Relaxed structures from a DFT study of atomic I adsorbed on Rh(111) precovered with 3.0 CH2CHCH2 per nm²

They can include metastable forms and reference structures, such as a clean host or a free molecule. Learned potentials proposed many of the starting structures, and made any amorphous part.

A slab (C9H15IRh64), relaxed in rev-vdW-DF2 with the first 32 atoms held:
89
Lattice="10.7803 0 0 -5.3901 9.336 0 0 0 22.5" pbc="T T F"
Rh 0 1.556 6
Rh 2.695 1.556 6
Rh 5.39 1.556 6
Rh 8.085 1.556 6
Rh -1.347 3.89 6
Rh 1.347 3.89 6
Rh 4.043 3.89 6
Rh 6.738 3.89 6
Rh -2.695 6.224 6
Rh 0 6.224 6
Rh 2.695 6.224 6
Rh 5.39 6.224 6
Rh -4.043 8.558 6
Rh -1.348 8.558 6
Rh 1.348 8.558 6
Rh 4.043 8.558 6
Rh 1.347 0.778 8.2
Rh 4.043 0.778 8.2
Rh 6.738 0.778 8.2
Rh 9.433 0.778 8.2
Rh 0 3.112 8.2
Rh 2.695 3.112 8.2
Rh 5.39 3.112 8.2
Rh 8.085 3.112 8.2
Rh -1.347 5.446 8.2
Rh 1.347 5.446 8.2
Rh 4.043 5.446 8.2
Rh 6.738 5.446 8.2
Rh -2.695 7.78 8.2
Rh 0 7.78 8.2
Rh 2.695 7.78 8.2
Rh 5.39 7.78 8.2
Rh 2.687 0.006 10.383
Rh 5.377 0.006 10.354
Rh 8.084 0.007 10.381
Rh 10.771 0.004 10.353
Rh 1.36 2.328 10.404
Rh 4.033 2.339 10.395
Rh 6.732 2.322 10.379
Rh 9.424 2.336 10.382
Rh 0.002 4.665 10.367
Rh 2.7 4.661 10.376
Rh 5.376 4.671 10.383
Rh 8.084 4.666 10.352
Rh -1.354 7.019 10.382
Rh 1.35 7 10.362
Rh 4.043 7.007 10.392
Rh 6.721 6.995 10.369
Rh -0.003 1.548 12.494
Rh 5.388 1.561 12.501
Rh 6.745 3.885 12.495
Rh -2.717 6.236 12.497
Rh 2.68 6.255 12.496
Rh -4.079 8.547 12.492
Rh 1.317 8.559 12.497
Rh -1.381 3.903 12.551
Rh 1.357 3.89 12.573
Rh 4.052 3.899 12.616
Rh -0.007 6.264 12.557
Rh -1.366 8.555 12.615
Rh 4.012 8.579 12.63
Rh 2.669 1.536 12.738
Rh 8.059 1.573 12.724
Rh 5.398 6.22 12.723
C 3.56 0.847 14.743
C 8.921 1.063 14.713
C 4.309 4.243 14.686
C 4.633 5.667 14.732
C -1.503 8.766 14.703
C 3.739 8.956 14.693
C 2.234 1.359 14.82
C 7.649 1.693 14.818
I -0.032 4.747 14.755
C 5.961 6.175 14.794
H -0.974 1.688 14.894
H 1.426 0.644 15.02
H 4.383 1.538 14.954
H 5.126 3.589 15.026
H 6.782 5.474 14.99
H 3.808 6.345 14.974
H 2.866 8.374 15.029
H 6.784 1.078 15.093
H -2.297 8.091 15.053
H -0.519 8.501 15.11
H 2.068 2.352 15.244
H 7.606 2.73 15.163
H 3.348 3.993 15.152
H 6.134 7.182 15.181
H 4.668 8.632 15.179

A slab (C9H15IRh64), relaxed in rev-vdW-DF2 with the first 32 atoms held:
89
Lattice="10.7803 0 0 -5.3901 9.336 0 0 0 22.5" pbc="T T F"
Rh 0 1.556 6
Rh 2.695 1.556 6
Rh 5.39 1.556 6
Rh 8.085 1.556 6
Rh -1.347 3.89 6
Rh 1.347 3.89 6
Rh 4.043 3.89 6
Rh 6.738 3.89 6
Rh -2.695 6.224 6
Rh 0 6.224 6
Rh 2.695 6.224 6
Rh 5.39 6.224 6
Rh -4.043 8.558 6
Rh -1.348 8.558 6
Rh 1.348 8.558 6
Rh 4.043 8.558 6
Rh 1.347 0.778 8.2
Rh 4.043 0.778 8.2
Rh 6.738 0.778 8.2
Rh 9.433 0.778 8.2
Rh 0 3.112 8.2
Rh 2.695 3.112 8.2
Rh 5.39 3.112 8.2
Rh 8.085 3.112 8.2
Rh -1.347 5.446 8.2
Rh 1.347 5.446 8.2
Rh 4.043 5.446 8.2
Rh 6.738 5.446 8.2
Rh -2.695 7.78 8.2
Rh 0 7.78 8.2
Rh 2.695 7.78 8.2
Rh 5.39 7.78 8.2
Rh 2.687 0.007 10.383
Rh 5.377 0.006 10.354
Rh 8.084 0.007 10.381
Rh 10.771 0.004 10.354
Rh 1.36 2.328 10.404
Rh 4.033 2.34 10.395
Rh 6.732 2.322 10.379
Rh 9.424 2.336 10.382
Rh 0.001 4.665 10.367
Rh 2.7 4.661 10.376
Rh 5.376 4.671 10.383
Rh 8.084 4.666 10.352
Rh -1.354 7.019 10.382
Rh 1.349 7 10.362
Rh 4.043 7.007 10.392
Rh 6.721 6.995 10.369
Rh -0.004 1.548 12.494
Rh 5.388 1.562 12.501
Rh 6.745 3.885 12.495
Rh -2.718 6.236 12.497
Rh 2.68 6.255 12.496
Rh -4.079 8.547 12.492
Rh 1.316 8.559 12.497
Rh -1.381 3.902 12.551
Rh 1.356 3.89 12.573
Rh 4.051 3.9 12.616
Rh -0.008 6.264 12.557
Rh -1.366 8.555 12.614
Rh 4.011 8.579 12.63
Rh 2.669 1.536 12.737
Rh 8.058 1.573 12.724
Rh 5.397 6.22 12.724
C 3.561 0.847 14.743
C 8.917 1.064 14.714
C 4.304 4.245 14.686
C 4.631 5.667 14.732
C -1.504 8.767 14.703
C 3.738 8.957 14.693
C 2.236 1.361 14.82
C 7.643 1.69 14.818
I -0.033 4.747 14.755
C 5.959 6.174 14.794
H 9.801 1.691 14.897
H 1.426 0.647 15.02
H 4.385 1.538 14.953
H 5.119 3.589 15.027
H 6.779 5.473 14.991
H 3.807 6.348 14.973
H 2.868 8.374 15.03
H 6.78 1.071 15.091
H -2.298 8.092 15.053
H -0.519 8.5 15.109
H 2.071 2.354 15.244
H 7.596 2.727 15.164
H 3.342 3.997 15.152
H 6.132 7.181 15.182
H 4.669 8.636 15.178

A slab (C9H15IRh64), relaxed in rev-vdW-DF2 with the first 32 atoms held:
89
Lattice="10.7803 0 0 -5.3901 9.336 0 0 0 22.5" pbc="T T F"
Rh 0 1.556 6
Rh 2.695 1.556 6
Rh 5.39 1.556 6
Rh 8.085 1.556 6
Rh -1.347 3.89 6
Rh 1.347 3.89 6
Rh 4.043 3.89 6
Rh 6.738 3.89 6
Rh -2.695 6.224 6
Rh 0 6.224 6
Rh 2.695 6.224 6
Rh 5.39 6.224 6
Rh -4.043 8.558 6
Rh -1.348 8.558 6
Rh 1.348 8.558 6
Rh 4.043 8.558 6
Rh 1.347 0.778 8.2
Rh 4.043 0.778 8.2
Rh 6.738 0.778 8.2
Rh 9.433 0.778 8.2
Rh 0 3.112 8.2
Rh 2.695 3.112 8.2
Rh 5.39 3.112 8.2
Rh 8.085 3.112 8.2
Rh -1.347 5.446 8.2
Rh 1.347 5.446 8.2
Rh 4.043 5.446 8.2
Rh 6.738 5.446 8.2
Rh -2.695 7.78 8.2
Rh 0 7.78 8.2
Rh 2.695 7.78 8.2
Rh 5.39 7.78 8.2
Rh -0.002 0.011 10.344
Rh 2.706 0.007 10.372
Rh 5.384 0.005 10.382
Rh 8.071 0.008 10.377
Rh 1.362 2.34 10.389
Rh 4.039 2.33 10.414
Rh 6.724 2.329 10.364
Rh 9.409 2.334 10.393
Rh 0 4.67 10.369
Rh 2.695 4.662 10.375
Rh 5.378 4.672 10.382
Rh 8.084 4.667 10.354
Rh -1.345 7.02 10.376
Rh 1.348 7.015 10.386
Rh 4.041 6.995 10.362
Rh 6.728 7.001 10.38
Rh -0.018 1.546 12.498
Rh 5.379 1.578 12.517
Rh 6.745 3.891 12.5
Rh -2.708 6.225 12.493
Rh 2.701 6.248 12.492
Rh -4.074 8.566 12.507
Rh 4.066 8.574 12.492
Rh -1.378 3.895 12.56
Rh 1.355 3.888 12.568
Rh 4.055 3.908 12.624
Rh -0.005 6.262 12.552
Rh -1.356 8.553 12.611
Rh 1.382 8.551 12.615
Rh 2.673 1.557 12.701
Rh 8.081 1.575 12.704
Rh 5.408 6.24 12.729
C 2.512 0.168 14.628
C 7.13 0.868 14.704
C 4.218 4.336 14.688
C 4.562 5.752 14.722
C -1.727 8.629 14.688
C 1.761 8.754 14.682
H -3.883 9.043 14.68
H 6.15 1.351 14.849
C 2.581 1.574 14.826
C 8.284 1.69 14.822
I -0.004 4.745 14.755
C 5.89 6.249 14.817
H 3.74 6.447 14.938
H 6.701 5.548 15.045
H -1.928 7.604 15.024
H 2.735 8.324 14.953
H 9.227 1.221 15.127
H 5.01 3.673 15.07
H 3.234 4.114 15.117
H 3.516 1.966 15.235
H 1.68 2.101 15.152
H 8.158 2.721 15.16
H 6.04 7.259 15.205
H 0.93 8.235 15.172
H -0.853 9.073 15.176

A slab (C9H15IRh64), relaxed in rev-vdW-DF2 with the first 32 atoms held:
89
Lattice="10.7803 0 0 -5.3901 9.336 0 0 0 22.5" pbc="T T F"
Rh 0 1.556 6
Rh 2.695 1.556 6
Rh 5.39 1.556 6
Rh 8.085 1.556 6
Rh -1.347 3.89 6
Rh 1.347 3.89 6
Rh 4.043 3.89 6
Rh 6.738 3.89 6
Rh -2.695 6.224 6
Rh 0 6.224 6
Rh 2.695 6.224 6
Rh 5.39 6.224 6
Rh -4.043 8.558 6
Rh -1.348 8.558 6
Rh 1.348 8.558 6
Rh 4.043 8.558 6
Rh 1.347 0.778 8.2
Rh 4.043 0.778 8.2
Rh 6.738 0.778 8.2
Rh 9.433 0.778 8.2
Rh 0 3.112 8.2
Rh 2.695 3.112 8.2
Rh 5.39 3.112 8.2
Rh 8.085 3.112 8.2
Rh -1.347 5.446 8.2
Rh 1.347 5.446 8.2
Rh 4.043 5.446 8.2
Rh 6.738 5.446 8.2
Rh -2.695 7.78 8.2
Rh 0 7.78 8.2
Rh 2.695 7.78 8.2
Rh 5.39 7.78 8.2
Rh -4.037 7 10.342
Rh 2.697 0.008 10.382
Rh 5.388 0.009 10.368
Rh 8.082 0.012 10.377
Rh 10.762 0.005 10.367
Rh 1.355 2.326 10.385
Rh 4.045 2.335 10.38
Rh 6.728 2.345 10.414
Rh 9.417 2.337 10.38
Rh -0.008 4.666 10.373
Rh 2.699 4.654 10.373
Rh 5.379 4.656 10.372
Rh 8.076 4.654 10.384
Rh -1.344 7.023 10.393
Rh 1.339 7 10.356
Rh 4.04 7.011 10.382
Rh -0.01 1.539 12.493
Rh 5.397 1.554 12.511
Rh 2.689 6.228 12.488
Rh 5.384 6.243 12.51
Rh -2.711 6.251 12.491
Rh -4.063 8.539 12.493
Rh 1.329 8.542 12.498
Rh 2.658 1.54 12.615
Rh 8.079 1.545 12.627
Rh -1.369 3.881 12.559
Rh 1.365 3.875 12.566
Rh 4.029 3.889 12.604
Rh -0.001 6.242 12.563
Rh 6.741 3.919 12.722
Rh 4.037 8.535 12.74
Rh -1.347 8.552 12.706
C 5.64 4.796 14.59
H 5.655 5.908 14.611
C 3.873 0.421 14.709
C 8.146 1.093 14.688
C 2.625 1.159 14.69
C 4.345 4.149 14.677
C 3.085 9.009 14.703
C 6.887 4.153 14.83
I 0.064 4.635 14.758
C -1.411 8.342 14.822
C 4.401 8.494 14.846
H 4.793 1.005 14.86
H 2.249 8.31 14.86
H 1.746 0.563 14.968
H 3.524 4.782 15.039
H 7.146 1.301 15.088
H 8.915 1.756 15.111
H 7.745 4.778 15.095
H -2.305 7.778 15.115
H 5.199 9.187 15.131
H 2.626 2.144 15.167
H 4.37 3.167 15.164
H 4.521 7.478 15.23
H -0.47 7.917 15.181
H 6.869 3.181 15.324

A slab (C9H15IRh64), relaxed in rev-vdW-DF2 with the first 32 atoms held:
89
Lattice="10.7803 0 0 -5.3901 9.336 0 0 0 22.5" pbc="T T F"
Rh 0 1.556 6
Rh 2.695 1.556 6
Rh 5.39 1.556 6
Rh 8.085 1.556 6
Rh -1.347 3.89 6
Rh 1.347 3.89 6
Rh 4.043 3.89 6
Rh 6.738 3.89 6
Rh -2.695 6.224 6
Rh 0 6.224 6
Rh 2.695 6.224 6
Rh 5.39 6.224 6
Rh -4.043 8.558 6
Rh -1.348 8.558 6
Rh 1.348 8.558 6
Rh 4.043 8.558 6
Rh 1.347 0.778 8.2
Rh 4.043 0.778 8.2
Rh 6.738 0.778 8.2
Rh 9.433 0.778 8.2
Rh 0 3.112 8.2
Rh 2.695 3.112 8.2
Rh 5.39 3.112 8.2
Rh 8.085 3.112 8.2
Rh -1.347 5.446 8.2
Rh 1.347 5.446 8.2
Rh 4.043 5.446 8.2
Rh 6.738 5.446 8.2
Rh -2.695 7.78 8.2
Rh 0 7.78 8.2
Rh 2.695 7.78 8.2
Rh 5.39 7.78 8.2
Rh 1.341 2.332 10.338
Rh 8.088 0.01 10.393
Rh 4.046 2.348 10.37
Rh 6.743 2.33 10.354
Rh 9.427 2.338 10.382
Rh -2.694 4.676 10.374
Rh -0.016 4.668 10.381
Rh 2.702 4.678 10.394
Rh 5.387 4.669 10.382
Rh -1.357 7.011 10.357
Rh 1.35 7.004 10.359
Rh 4.048 6.997 10.385
Rh 6.725 6.999 10.391
Rh -2.704 9.327 10.377
Rh -0.013 9.331 10.378
Rh 5.389 9.314 10.408
Rh 0.019 1.559 12.504
Rh 2.678 1.581 12.489
Rh 5.385 1.561 12.495
Rh 1.341 3.882 12.505
Rh 6.745 3.884 12.485
Rh -2.688 6.221 12.501
Rh -0.023 6.232 12.508
Rh 2.667 6.204 12.543
Rh 1.293 8.605 12.535
Rh 8.098 1.586 12.635
Rh 5.395 6.185 12.638
Rh -1.355 8.589 12.611
Rh 4.057 8.57 12.565
Rh -1.333 3.905 12.726
Rh 4.03 3.863 12.727
Rh -4.05 8.574 12.719
C 8.346 2.002 14.698
C 8.664 3.427 14.738
C 4.898 4.217 14.715
C 5.372 5.606 14.689
I 2.419 7.757 14.749
C -2.942 8.143 14.721
C -1.61 8.713 14.699
C 3.534 3.828 14.816
C -0.796 3.955 14.804
C -4.159 8.876 14.826
H 5.647 3.439 14.911
H -2.987 7.059 14.889
H 3.856 0.425 15.019
H 9.16 1.348 15.043
H 0.035 3.275 15.022
H 7.84 4.113 14.966
H 1.297 0.605 15.078
H 2.777 4.579 15.057
H 6.393 5.713 15.077
H -0.823 8.081 15.129
H 7.382 1.733 15.154
H 3.304 2.817 15.165
H -0.649 4.979 15.158
H 4.692 6.32 15.169
H 5.738 8.37 15.222

A slab (C9H15Rh64), relaxed in rev-vdW-DF2 with the first 32 atoms held:
88
Lattice="10.7803 0 0 -5.3901 9.336 0 0 0 22.5" pbc="T T F"
Rh 0 1.556 6
Rh 2.695 1.556 6
Rh 5.39 1.556 6
Rh 8.085 1.556 6
Rh -1.347 3.89 6
Rh 1.347 3.89 6
Rh 4.043 3.89 6
Rh 6.738 3.89 6
Rh -2.695 6.224 6
Rh 0 6.224 6
Rh 2.695 6.224 6
Rh 5.39 6.224 6
Rh -4.043 8.558 6
Rh -1.348 8.558 6
Rh 1.348 8.558 6
Rh 4.043 8.558 6
Rh 1.347 0.778 8.2
Rh 4.043 0.778 8.2
Rh 6.738 0.778 8.2
Rh 9.433 0.778 8.2
Rh 0 3.112 8.2
Rh 2.695 3.112 8.2
Rh 5.39 3.112 8.2
Rh 8.085 3.112 8.2
Rh -1.347 5.446 8.2
Rh 1.347 5.446 8.2
Rh 4.043 5.446 8.2
Rh 6.738 5.446 8.2
Rh -2.695 7.78 8.2
Rh 0 7.78 8.2
Rh 2.695 7.78 8.2
Rh 5.39 7.78 8.2
Rh 8.076 4.674 10.345
Rh 2.687 0.006 10.386
Rh 5.375 0.006 10.36
Rh 8.084 0.009 10.387
Rh 1.357 2.321 10.392
Rh 4.032 2.341 10.399
Rh 6.731 2.324 10.381
Rh 9.424 2.326 10.37
Rh 0.002 4.664 10.358
Rh 2.707 4.667 10.366
Rh 5.374 4.674 10.386
Rh -1.362 7.021 10.373
Rh 1.357 7.006 10.356
Rh 4.046 7.013 10.398
Rh 6.715 7.002 10.376
Rh 5.381 9.335 10.359
Rh -0.01 1.583 12.503
Rh 5.387 1.564 12.504
Rh -1.35 3.921 12.508
Rh 1.328 3.913 12.523
Rh 6.759 3.893 12.498
Rh -2.687 6.223 12.506
Rh -0.009 6.225 12.521
Rh 2.653 6.246 12.51
Rh -4.077 8.55 12.498
Rh 1.31 8.546 12.506
Rh 4.04 3.909 12.62
Rh -1.363 8.547 12.627
Rh 4.012 8.587 12.633
Rh 2.665 1.549 12.735
Rh 8.063 1.586 12.719
Rh 5.402 6.224 12.723
C 3.491 0.915 14.742
C 8.913 1.105 14.713
C 4.304 4.264 14.687
C 4.625 5.688 14.733
C -1.572 8.83 14.703
C 3.76 9.001 14.694
C 2.164 1.427 14.81
C 7.624 1.701 14.809
C 5.949 6.199 14.799
H -0.998 1.753 14.9
H 1.354 0.714 15.008
H 4.312 1.601 14.973
H 5.122 3.613 15.028
H 6.772 5.503 15
H 3.796 6.365 14.965
H -2.373 8.16 15.046
H 2.9 8.407 15.042
H 6.774 1.062 15.077
H -0.599 8.567 15.138
H 1.99 2.425 15.219
H 7.548 2.736 15.154
H 3.344 4.014 15.156
H 6.118 7.21 15.18
H 4.699 8.694 15.173
